Calculated properties

* W19La2O57 in P-1, triclinic: DFT-r2SCAN (remark: with most of the surface rearranged) elongation ratio of the Wulff shape 1.07, flatness of the equilibrium crystal shape 1.109, Wulff area ratio A_{hkl}/A_total for the dominant form 15 %, mean surface energy of the equilibrium morphology 1.07 J/m², 5 nm particle formation energy -2.313 eV/atom, sphericity of the equilibrium crystal shape 0.92
* SnScO in P4/nmm, tetragonal: DFT-r2SCAN (remark: with most of the surface rearranged) elongation ratio of the Wulff shape 1, flatness of the equilibrium crystal shape 1.61, Wulff area ratio A_{hkl}/A_total for the dominant form 100 %, mean surface energy of the equilibrium morphology 0.25 J/m², 5 nm particle formation energy -2.093 eV/atom, sphericity of the equilibrium crystal shape 0.80
* Hf3Sb in I-4, tetragonal: DFT-r2SCAN elongation ratio of the Wulff shape 1.01, flatness of the equilibrium crystal shape 1, Wulff area ratio A_{hkl}/A_total for the dominant form 27 %, mean surface energy of the equilibrium morphology 1.64 J/m², 5 nm particle formation energy -0.155 eV/atom, sphericity of the equilibrium crystal shape 0.96
* ScNiGa in C2/m: DFT-r2SCAN elongation ratio of the Wulff shape 1.07, flatness of the equilibrium crystal shape 1.2, Wulff area ratio A_{hkl}/A_total for the dominant form 26 %, mean surface energy of the equilibrium morphology 1.473 J/m², 5 nm particle formation energy -0.439 eV/atom, sphericity of the equilibrium crystal shape 0.93
* Rb2Bi3 in Fmmm: r2SCAN+rVV10 elongation ratio of the Wulff shape 1.03, flatness of the equilibrium crystal shape 1.251, mean surface energy of the equilibrium morphology 0.25 J/m², 5 nm particle formation energy -0.297 eV/atom, sphericity of the equilibrium crystal shape 0.89
* Ta5Ge3 in P63/mcm: DFT-r2SCAN elongation ratio of the Wulff shape 1, flatness of the equilibrium crystal shape 1.26, Wulff area ratio A_{hkl}/A_total for the dominant form 34 %, mean surface energy of the equilibrium morphology 1.885 J/m², 5 nm particle formation energy -0.074 eV/atom, sphericity of the equilibrium crystal shape 0.96
* Ti3N in R-3c, rhombohedral: r2SCAN+rVV10 elongation ratio of the Wulff shape 1.09, flatness of the equilibrium crystal shape 1, Wulff area ratio A_{hkl}/A_total for the dominant form 51 %, mean surface energy of the equilibrium morphology 2.557 J/m², 5 nm particle formation energy -0.828 eV/atom, sphericity of the equilibrium crystal shape 0.96
* ZnSiF6 in R-3: r2SCAN+rVV10 elongation ratio of the Wulff shape 1.1, flatness of the equilibrium crystal shape 1, Wulff area ratio A_{hkl}/A_total for the dominant form 90 %, mean surface energy of the equilibrium morphology 0.59 J/m², 5 nm particle formation energy -3.097 eV/atom, sphericity of the equilibrium crystal shape 0.84
* RuSc5 in C2/m, monoclinic: DFT-r2SCAN elongation ratio of the Wulff shape 1.14, flatness of the equilibrium crystal shape 1.15, Wulff area ratio A_{hkl}/A_total for the dominant form 17 %, mean surface energy of the equilibrium morphology 1.291 J/m², 5 nm particle formation energy 0.004 eV/atom, sphericity of the equilibrium crystal shape 0.94
* CuSr in P63/mmc, hexagonal: r2SCAN+rVV10 elongation ratio of the Wulff shape 1, flatness of the equilibrium crystal shape 1.82, Wulff area ratio A_{hkl}/A_total for the dominant form 37 %, mean surface energy of the equilibrium morphology 0.61 J/m², 5 nm particle formation energy 0.104 eV/atom, sphericity of the equilibrium crystal shape 0.90
* CdGdCsS3 in Cmcm, orthorhombic: DFT-r2SCAN elongation ratio of the Wulff shape 1.17, flatness of the equilibrium crystal shape 1.54, Wulff area ratio A_{hkl}/A_total for the dominant form 39 %, mean surface energy of the equilibrium morphology 0.37 J/m², 5 nm particle formation energy -1.575 eV/atom, sphericity of the equilibrium crystal shape 0.87
* AlB2-type niobium diboride: DFT-r2SCAN elongation ratio of the Wulff shape 1, flatness of the equilibrium crystal shape 1.04, Wulff area ratio A_{hkl}/A_total for the dominant form 100 %, mean surface energy of the equilibrium morphology 1.807 J/m², 5 nm particle formation energy -0.612 eV/atom, sphericity of the equilibrium crystal shape 0.88
* stannite ZnCu2SiTe4 in I-42m, tetragonal: r2SCAN+rVV10 elongation ratio of the Wulff shape 1, flatness of the equilibrium crystal shape 1.066, Wulff area ratio A_{hkl}/A_total for the dominant form 41 %, mean surface energy of the equilibrium morphology 0.55 J/m², 5 nm particle formation energy -0.093 eV/atom, sphericity of the equilibrium crystal shape 0.95
* Bi4Ba3Li4 in Immm, orthorhombic: r2SCAN+rVV10 elongation ratio of the Wulff shape 1.01, flatness of the equilibrium crystal shape 1.106, Wulff area ratio A_{hkl}/A_total for the dominant form 29 %, mean surface energy of the equilibrium morphology 0.64 J/m², 5 nm particle formation energy -0.800 eV/atom, sphericity of the equilibrium crystal shape 0.95
* orthorhombic calcium zirconium trioxide: DFT-r2SCAN elongation ratio of the Wulff shape 1.04, flatness of the equilibrium crystal shape 1.01, Wulff area ratio A_{hkl}/A_total for the dominant form 43 %, mean surface energy of the equilibrium morphology 1.356 J/m², 5 nm particle formation energy -3.455 eV/atom, sphericity of the equilibrium crystal shape 0.94
* Y3Rh5Ga2 in P4/mbm: DFT-r2SCAN elongation ratio of the Wulff shape 1, flatness of the equilibrium crystal shape 1.021, mean surface energy of the equilibrium morphology 1.52 J/m², 5 nm particle formation energy -0.658 eV/atom, sphericity of the equilibrium crystal shape 0.96
* SnAl2Te in I-42d, tetragonal: r2SCAN+rVV10 elongation ratio of the Wulff shape 1.09, flatness of the equilibrium crystal shape 1, Wulff area ratio A_{hkl}/A_total for the dominant form 34 %, mean surface energy of the equilibrium morphology 0.704 J/m², 5 nm particle formation energy 0.025 eV/atom, sphericity of the equilibrium crystal shape 0.97
* In9Ni2K in P6/mmm, hexagonal: r2SCAN+rVV10 elongation ratio of the Wulff shape 1, flatness of the equilibrium crystal shape 1.07, Wulff area ratio A_{hkl}/A_total for the dominant form 48 %, mean surface energy of the equilibrium morphology 0.71 J/m², 5 nm particle formation energy -0.063 eV/atom, sphericity of the equilibrium crystal shape 0.96
* Ti3Hf2Ge4 in P21/c, monoclinic: r2SCAN+rVV10 elongation ratio of the Wulff shape 1, flatness of the equilibrium crystal shape 1.055, Wulff area ratio A_{hkl}/A_total for the dominant form 18 %, mean surface energy of the equilibrium morphology 2.14 J/m², 5 nm particle formation energy -0.568 eV/atom, sphericity of the equilibrium crystal shape 0.96
* PdTe5 in P2/m, monoclinic: DFT-r2SCAN elongation ratio of the Wulff shape 1.01, flatness of the equilibrium crystal shape 1.661, Wulff area ratio A_{hkl}/A_total for the dominant form 46 %, mean surface energy of the equilibrium morphology 0.16 J/m², 5 nm particle formation energy -0.092 eV/atom, sphericity of the equilibrium crystal shape 0.83
* MgFe2O4 (magnesium ferrite) in Fd-3m, cubic: DFT-r2SCAN (remark: with most of the surface rearranged) elongation ratio of the Wulff shape 1, flatness of the equilibrium crystal shape 1, Wulff area ratio A_{hkl}/A_total for the dominant form 70 %, mean surface energy of the equilibrium morphology 1.151 J/m², 5 nm particle formation energy -1.898 eV/atom, sphericity of the equilibrium crystal shape 0.89
* Hf5MgN6 in C2/m, monoclinic: DFT-r2SCAN elongation ratio of the Wulff shape 1.01, flatness of the equilibrium crystal shape 1, mean surface energy of the equilibrium morphology 1.67 J/m², 5 nm particle formation energy -1.661 eV/atom
* Mn8NbHf3 in P3m1, trigonal: DFT-r2SCAN elongation ratio of the Wulff shape 1.12, flatness of the equilibrium crystal shape 1, Wulff area ratio A_{hkl}/A_total for the dominant form 42 %, mean surface energy of the equilibrium morphology 2.201 J/m², 5 nm particle formation energy 0.107 eV/atom, sphericity of the equilibrium crystal shape 0.97
* Sc6O in P-31m: DFT-r2SCAN elongation ratio of the Wulff shape 1.11, flatness of the equilibrium crystal shape 1, Wulff area ratio A_{hkl}/A_total for the dominant form 38 %, mean surface energy of the equilibrium morphology 1.276 J/m², 5 nm particle formation energy -0.690 eV/atom, sphericity of the equilibrium crystal shape 0.95
* ZrAs2 (zirconium diarsenide) in Pnma, orthorhombic: DFT-r2SCAN elongation ratio of the Wulff shape 1.01, flatness of the equilibrium crystal shape 1.07, Wulff area ratio A_{hkl}/A_total for the dominant form 27 %, mean surface energy of the equilibrium morphology 1.06 J/m², 5 nm particle formation energy -0.798 eV/atom, sphericity of the equilibrium crystal shape 0.94
* Ti6CSe2 in C2/m, monoclinic: DFT-r2SCAN elongation ratio of the Wulff shape 1.17, flatness of the equilibrium crystal shape 1.398, Wulff area ratio A_{hkl}/A_total for the dominant form 30 %, mean surface energy of the equilibrium morphology 1.53 J/m², 5 nm particle formation energy -0.677 eV/atom, sphericity of the equilibrium crystal shape 0.90
* Ga3Ti5 in P63/mcm, hexagonal: r2SCAN+rVV10 elongation ratio of the Wulff shape 1, flatness of the equilibrium crystal shape 1.13, Wulff area ratio A_{hkl}/A_total for the dominant form 37 %, mean surface energy of the equilibrium morphology 2.179 J/m², 5 nm particle formation energy -0.220 eV/atom, sphericity of the equilibrium crystal shape 0.98
* CuBa2O4 in I4/mmm, tetragonal: DFT-r2SCAN elongation ratio of the Wulff shape 1, flatness of the equilibrium crystal shape 1.84, Wulff area ratio A_{hkl}/A_total for the dominant form 49 %, mean surface energy of the equilibrium morphology 0.576 J/m², 5 nm particle formation energy -1.855 eV/atom, sphericity of the equilibrium crystal shape 0.82
* YbB2 in P6/mmm: DFT-r2SCAN elongation ratio of the Wulff shape 1.13, flatness of the equilibrium crystal shape 1, mean surface energy of the equilibrium morphology 1.707 J/m², 5 nm particle formation energy -0.335 eV/atom, sphericity of the equilibrium crystal shape 0.93
* As16S17 in P1, triclinic: r2SCAN+rVV10 elongation ratio of the Wulff shape 1.1, Wulff area ratio A_{hkl}/A_total for the dominant form 20 %
* LiLa2S3 in Pnma: DFT-r2SCAN elongation ratio of the Wulff shape 1.15, flatness of the equilibrium crystal shape 1.024, Wulff area ratio A_{hkl}/A_total for the dominant form 29 %, mean surface energy of the equilibrium morphology 0.68 J/m², 5 nm particle formation energy -2.111 eV/atom, sphericity of the equilibrium crystal shape 0.91
* ZnNi3 in I4/mmm, tetragonal: DFT-r2SCAN elongation ratio of the Wulff shape 1, flatness of the equilibrium crystal shape 1, mean surface energy of the equilibrium morphology 1.92 J/m², 5 nm particle formation energy 0.065 eV/atom, sphericity of the equilibrium crystal shape 0.92, area fraction of {001} facets in the Wulff shape 5.2 %